amorphous SiO2 with 4.1 OH per nm², reaction O-[C3H9Si]* + TiBr4 → O-TiBr3* + [C3H9Si]Br at a full inhibitor layer of (dimethylamino)trimethylsilane (bound by SiMe3(NMe2) + H* → SiC3H9* + C2H7N; 2.8 per nm²), 1.45 nm² cell, gas at 10 Pa; transition-state theory on ωB97M-V//r²SCAN+rVV10 (remark: not checked against measurements; one patch of a glass that a learned potential made; the slab has a lower form; with estimated vibrations); log10(net TOF / s⁻¹) at 250 °C, without competing reactions -13.8; log10(net TOF / s⁻¹) at 400 °C, without competing reactions -11.0; log10(net TOF / s⁻¹) at 550 °C, without competing reactions -9.1
amorphous MoO₃ surface bearing 4.1 OH groups per square nanometer, a model of the native oxide on Mo metal, bis(ethylcyclopentadienyl)ruthenium adsorbed on a full inhibitor layer of pyridine (bound by pyridine → C5H4N* + H*; 2.0 per nm²), in-plane cell area 1.46 nm², pressure of the gas 10 Pa; transition-state theory on r²SCAN+rVV10 (remark: not checked against measurements; a structure isn't fully relaxed; one patch of a glass that a learned potential made; with estimated vibrations); base-10 logarithm of the equilibrium fractional coverage of the intact adsorbate at 250 °C, without reactions -5.8
amorphous HfO₂ bearing 6.7 fluorine atoms per square nanometer, reaction HfCl4 → HfCl3* + Cl*, in-plane cell area 1.19 nm², pressure of the gas 10 Pa; transition-state theory on optB88-vdW//r²SCAN+rVV10 (remark: r2SCAN+rVV10 missed its lab check on sticking probabilities; a lower path may exist; an unconfirmed saddle; one patch of a glass that a learned potential made; the saddle may be that of another motion; the slab has a lower form; with estimated vibrations); log10(k_rev/s⁻¹) at 250 °C 7.6
amorphous Si2N2O with 1.7 NH2, 3.4 OH and 3.4 NH per nm², reaction O-H* + Hf(MeCp)2Me(OMe) → O-Hf(MeCp)2(OMe)* + CH4 (Hf(MeCp)2Me(OMe) = methoxo(methyl)bis(methylcyclopentadienyl)hafnium), 1.18 nm² cell; r²SCAN+rVV10 (remark: this method missed its lab check on barriers; its edge-sharing tetrahedra may be unusually reactive; one patch of a glass that a learned potential made; the slab has a lower form); surface reaction barrier starting from the adsorbed state 0.89 eV; ETS − E(separated reactants) -0.25 eV
pristine (100) surface of TiN, reaction RuO4 → RuO3* + O* at a full inhibitor layer of 2,2,6,6-tetramethyl-3,5-heptanedione (enol) (bound by Hthd → C11H19O2* + ½ H2; 1.7 per nm²), less one molecule per cell,, surface cell area 1.78 nm²; r²SCAN+rVV10 (remark: not checked against measurements; its electronic state is in doubt; other bonds change too); reaction energy to the adsorbed products, relative to the separated reactants -9.04 eV
clean WC(0001) (W-terminated), reaction Hf(NMe2)4 → C8H23HfN4* + H* (by C-H scission; Hf(NMe2)4 = tetrakis(dimethylamido)hafnium) at a full inhibitor layer of aniline (bound by aniline → C6H6N* + ½ H2; 3.4 per nm²), surface cell area 0.88 nm²; optB88-vdW//r²SCAN+rVV10 (remark: not checked against measurements; crowded by its periodic images; from a constrained structure, not a true saddle; the layer has a lower form); surface reaction barrier starting from the adsorbed state 2.26 eV
OH-terminated wz-CoO(0001), 5.7 bridge-bonded OH per nm², a model for cobalt's native oxide, reaction Ru(tmm)(CO)3 → Ru(tmm)(CO)2* + CO (Ru(tmm)(CO)3 = tricarbonyl(trimethylenemethane)ruthenium) at a full inhibitor layer of (dimethylamino)trimethylsilane (bound by SiMe3(NMe2) + H* → SiC3H9* + C2H7N; 2.8 per nm²), surface cell area 1.40 nm²; r²SCAN+rVV10 (remark: not checked against measurements; from a constrained structure, not a true saddle); ETS − E(separated reactants) 3.35 eV; surface reaction barrier starting from the adsorbed state 3.73 eV; ΔE‡ shift of the TS level by the inhibitor (inhibited − uninhibited, best site on each) 2.66 eV
pristine Cu(111), reaction HfCp2Me2 → Hf(C5H5)2Me* + Me* (HfCp2Me2 = bis(cyclopentadienyl)dimethylhafnium) at a full inhibitor layer of butanethiol (bound by BuSH → C4H9S* + ½ H2; 6.1 per nm²), surface cell area 1.48 nm²; rev-vdW-DF2//r²SCAN+rVV10 (remark: not checked against measurements; a product has no bond to the surface, and might desorb; a surface atom is drawn up, over an unknown barrier); reaction energy to the adsorbed products, relative to the separated reactants 1.85 eV
amorphous Ta2O5 with 4.7 OH per nm², carrying the product of O-H* + Ru(acac)3 → O-Ru(acac)2* + Hacac, reaction Ru(acac)2* + H2 → RuH(acac)* + Hacac, surface cell area 1.27 nm²; HSE06-D3(BJ)//r²SCAN+rVV10 (remark: not checked against measurements; a higher saddle may lie on the way; a structure isn't fully relaxed; an unconfirmed saddle; one patch of a glass that a learned potential made; the slab has a lower form); ETS − E(separated reactants) 0.69 eV
Cl/NH-terminated β-Si₃N₄(0001) (6.0 Cl nm⁻², 6.0 NH nm⁻²), reaction N-H* + HfCl4 → N-HfCl3* + HCl, in-plane cell area 1.50 nm², pressure of the gas 10 Pa; transition-state theory on rev-vdW-DF2//r²SCAN+rVV10 (remark: this method missed its lab check on sticking probabilities; a lower path may exist; with estimated vibrations); log10(net TOF / s⁻¹) at 150 °C, without competing reactions -40.0; log10(net TOF / s⁻¹) at 250 °C, without competing reactions -32.5; log10(net TOF / s⁻¹) at 350 °C, without competing reactions -27.3; log10(net TOF / s⁻¹) at 450 °C, without competing reactions -23.6
bare Co(0001) versus amorphous Si3N4 with 4.3 NH2 and 4.3 NH per nm², initial uptake of tris(acetylacetonato)ruthenium with no inhibitor, precursor at 10 Pa; transition-state theory on optB88-vdW//r²SCAN+rVV10 (no better than guessing on published processes) (remark: r2SCAN+rVV10 missed its lab check on sticking probabilities; first steps on ideal surfaces, not a film's selectivity; one patch of a glass that a learned potential made; the slab has a lower form; this approach missed its lab check on selectivity; uptake on Co(0001) may be too high); decadic logarithm of the uptake rate ratio r(Co(0001))/r(Si₃N₄) at 150 °C 10.5; decadic logarithm of the uptake rate ratio r(Co(0001))/r(Si₃N₄) at 250 °C 10.0; decadic logarithm of the uptake rate ratio r(Co(0001))/r(Si₃N₄) at 350 °C 9.5
Si(100)-(2×1), with one Cl on each dimer atom, reaction Cl* + Si3H8 → SiH3* + SiH2(SiH3)Cl, 1.18 nm² cell, gas at 10 Pa; transition-state theory on HSE06-D3(BJ)//r²SCAN+rVV10 (remark: r2SCAN+rVV10 missed its lab check on sticking probabilities; a higher saddle may lie on the way; a lower path may exist; other bonds change too; the saddle covers only part of the step); log10(net TOF / s⁻¹) at 150 °C, without competing reactions -16.4; log10(net TOF / s⁻¹) at 250 °C, without competing reactions -13.6; log10(net TOF / s⁻¹) at 350 °C, without competing reactions -11.6; log10(net TOF / s⁻¹) at 450 °C, without competing reactions -10.2